Calculated properties

Q: What does transition-state theory on optB88-vdW//r²SCAN+rVV10 give for isopropoxodimethylaluminium adsorbed on a full inhibitor layer of acetic acid (bound by AcOH + OH* → C2H3O2* + H2O; 3.4 per nm²), less one molecule per cell, on a-SiO2 slab with 4.1 surface OH per nm² (1.45 nm² cell, gas at 10 Pa) (remark: not checked against measurements; one patch of a glass that a learned potential made; the slab has a lower form; with estimated vibrations)?
A: The log10(equilibrium coverage) of the molecularly adsorbed species at 250 °C, as a fraction of sites and with reactions neglected is -2.2.

Q: What does transition-state theory on r²SCAN+rVV10 give for MoOF4 adsorbed on amorphous TiO2 with 4.1 OH per nm² (1.46 nm² cell, gas at 10 Pa) (remark: not checked against measurements; one patch of a glass that a learned potential made)?
A: The log10(equilibrium coverage) of the molecularly adsorbed species at 250 °C, as a fraction of sites and with reactions neglected is -0.7.

Task: estimate the transition-state theory on ωB97M-V//r²SCAN+rVV10 result for tricarbonyl(1,3-cyclohexadiene)ruthenium adsorbed on a full inhibitor layer of acetylacetone (enol) (bound by Hacac + NH2* → C5H7O2* + NH3; 3.4 per nm²), less one molecule per cell, on amorphous Si3N4 surface with 4.3 NH2 nm⁻² and 4.3 NH nm⁻² (1.16 nm² cell, gas at 10 Pa) (remark: not checked against measurements; one patch of a glass that a learned potential made; the slab has a lower form; with estimated vibrations).
Answer: log10(equilibrium coverage) of the molecularly adsorbed species at 250 °C, as a fraction of sites and with reactions neglected -6.7

Task: estimate the transition-state theory on optB88-vdW//r²SCAN+rVV10 result for TiCl4 adsorbed on a full inhibitor layer of butanethiol (bound by BuSH → C4H9S* + ½ H2; 5.7 per nm²) on bare ruthenium(0001) (1.57 nm² cell, gas at 10 Pa) (remark: not checked against measurements; with estimated vibrations).
Answer: log10(equilibrium coverage) of the molecularly adsorbed species at 250 °C, as a fraction of sites and with reactions neglected -5.7

Task: estimate the transition-state theory on rev-vdW-DF2//r²SCAN+rVV10 result for dichlorobis(cyclopentadienyl)hafnium adsorbed on a full inhibitor layer of butanethiol (bound by BuSH → C4H9S* + ½ H2; 6.1 per nm²) on bare copper(111) (1.48 nm² cell, gas at 10 Pa) (remark: not checked against measurements; with estimated vibrations).
Answer: log10(equilibrium coverage) of the molecularly adsorbed species at 250 °C, as a fraction of sites and with reactions neglected -10.5

Task: estimate the transition-state theory on r²SCAN+rVV10 result for bis(ethylbenzene)molybdenum adsorbed on a full inhibitor layer of (dimethylamino)trimethylsilane (bound by SiMe3(NMe2) → SiC5H14N* + ½ H2; 2.0 per nm²), less one molecule per cell, on bare molybdenum(110) (1.54 nm² cell, gas at 10 Pa) (remark: not checked against measurements; a structure isn't fully relaxed; with estimated vibrations).
Answer: log10(equilibrium coverage) of the molecularly adsorbed species at 250 °C, as a fraction of sites and with reactions neglected 0.0

Q: What does transition-state theory on rev-vdW-DF2//r²SCAN+rVV10 give for MoCl5 adsorbed on a full inhibitor layer of pivalic acid (bound by tBuCOOH → C5H9O2* + ½ H2; 3.9 per nm²) on pristine (100) surface of TiN (1.78 nm² cell, gas at 10 Pa) (remark: not checked against measurements; each molecule is taken to wait as the bound ion; the adsorbed precursor is ionized, so this holds only at about one per cell; the reference layer relaxed to a lower form; with estimated vibrations)?
A: The log10(equilibrium coverage) of the molecularly adsorbed species at 400 °C, as a fraction of sites and with reactions neglected is -4.6.

Task: estimate the transition-state theory on r²SCAN+rVV10 result for MoO2Cl2 adsorbed on a full inhibitor layer of butyltrihydroxysilane (bound by Si(nBu)(OH)3 + OH* → SiC4H11O3* + H2O; 3.6 per nm²) on amorphous Al2O3 with 7.2 OH per nm² (1.11 nm² cell, gas at 10 Pa) (remark: not checked against measurements; one patch of a glass that a learned potential made; the slab has a lower form; with estimated vibrations).
Answer: log10(equilibrium coverage) of the molecularly adsorbed species at 400 °C, as a fraction of sites and with reactions neglected -6.9

Task: estimate the transition-state theory on rev-vdW-DF2//r²SCAN+rVV10 result for MoCl5 adsorbed on a full inhibitor layer of 3-hexyne (bound by hexyne + H* → C6H11*; 2.5 per nm²), less one molecule per cell, on a-HfO2 slab with 6.7 surface OH per nm² (1.19 nm² cell, gas at 10 Pa) (remark: not checked against measurements; one patch of a glass that a learned potential made; with estimated vibrations).
Answer: log10(equilibrium coverage) of the molecularly adsorbed species at 400 °C, as a fraction of sites and with reactions neglected -6.8

Q: What does transition-state theory on ωB97M-V//r²SCAN+rVV10 give for HfCl4 adsorbed on a full inhibitor layer of trimethoxy(propyl)silane (bound by Si(nPr)(OMe)3 + H* → SiC5H13O2* + CH4O; 2.3 per nm²), less one molecule per cell, on hydroxylated monoclinic ZrO2(-111), with 4.5 bridging OH per nm² (1.33 nm² cell, gas at 10 Pa) (remark: not checked against measurements; with estimated vibrations)?
A: The log10(equilibrium coverage) of the molecularly adsorbed species at 250 °C, as a fraction of sites and with reactions neglected is 0.0.

Q: What does transition-state theory on r²SCAN+rVV10 give for bis(ethylcyclopentadienyl)ruthenium adsorbed on a full inhibitor layer of ethanol (bound by EtOH → C2H5O* + ½ H2; 6.7 per nm²) on bare W(110) (1.48 nm² cell, gas at 10 Pa) (remark: not checked against measurements; with estimated vibrations)?
A: The log10(equilibrium coverage) of the molecularly adsorbed species at 250 °C, as a fraction of sites and with reactions neglected is -8.9.

Q: What does transition-state theory on rev-vdW-DF2//r²SCAN+rVV10 give for tris(acetylacetonato)ruthenium adsorbed on amorphous MoO3 with 4.1 OH/nm² (model of the native oxide on Mo) (1.46 nm² cell, gas at 10 Pa) (remark: not checked against measurements; an electron probably moves on adsorption; one patch of a glass that a learned potential made; the adsorbed molecule is an ion)?
A: The log10(equilibrium coverage) of the molecularly adsorbed species at 250 °C, as a fraction of sites and with reactions neglected is -2.3.